[rev-vdW-DF2//r2SCAN+rVV10] trimethylsiloxy-functionalized α-cristobalite SiO2(101) (2.4 OSiMe3 and 2.4 OH per nm²) with adsorbed SiH3, coverage 0.61 per nm², intact (remark: not checked against measurements; distant slab atoms move, so it may depend on the cell's size; one of several forms of this termination; at best metastable, as a reacted form is lower in r2SCAN+rVV10): Ead (negative values indicate attraction to the surface) = -0.16 eV